Compound, Symmetry, Method, Calculated lowest direct bandgap [eV]
C7H5BrTe2, "P21, #4", HSE06+D3(BJ), 0.832